{"compound": "La₆AlSb₂(101̄0) slab", "space_group": "P6̄2m", "system": "film thickness 7.3 Å", "method": "hybrid DFT (HSE06)", "theoretical energy band gap [eV]": 0.00}
{"compound": "ZnGeCS", "space_group": "P3m1", "method": "hybrid DFT (HSE06)", "theoretical energy band gap [eV]": 2.32}
{"compound": "Ba₄In₂O(001) slab", "space_group": "I4₁/amd", "system": "film thickness 22.8 Å", "method": "DFT (r2SCAN)", "theoretical energy band gap [eV]": 0.00}
{"compound": "α-Mg₂C₃(001) slab", "system": "film thickness 3.7 Å", "method": "AM05", "theoretical energy band gap [eV]": 1.82}
{"compound": "LaTaN₂O", "space_group": "Pmc2₁", "method": "r2SCAN+D3(BJ)", "theoretical energy band gap [eV]": 1.40, "experiment": "LaTaN2O (perovskite): optical gap 2.0 eV (powder, 298 K, diffuse reflectance onset)"}
{"compound": "ZrPtGe", "space_group": "Pnma", "system": "(001) surface, 15.3 Å film", "method": "DFT (r2SCAN)", "theoretical energy band gap [eV]": 0.00}
{"compound": "MoPt₂Si₂Ge(010) slab", "space_group": "Pmc2₁", "system": "film thickness 9.3 Å", "method": "DFT (PBEsol)", "theoretical energy band gap [eV]": 0.00}
{"compound": "Ti₃Mo₂Co(110) slab", "space_group": "P4/mmm", "system": "film thickness 8.7 Å", "method": "DFT (r2SCAN)", "remark": "doubtful", "theoretical energy band gap [eV]": 0.00}
{"compound": "Sr₆Pt₂Pd(112̄0) slab", "space_group": "P3̄1m", "system": "film thickness 11.0 Å", "method": "hybrid DFT (HSE06)", "theoretical energy band gap [eV]": 0.00}
{"compound": "AgIn₅(010) slab", "space_group": "Cmmm", "system": "film thickness 13.1 Å", "method": "DFT (r2SCAN)", "theoretical energy band gap [eV]": 0.00}
{"compound": "CaPdAgSi2", "space_group": "I-4m2", "system": "(100) surface, 10.5 Å film", "method": "hybrid DFT (HSE06)", "theoretical energy band gap [eV]": 0.00}
{"compound": "Nb₄AuAlC₂(112̄0) slab", "space_group": "P6̄m2", "system": "film thickness 4.7 Å", "method": "DFT (PBEsol)", "theoretical energy band gap [eV]": 0.00}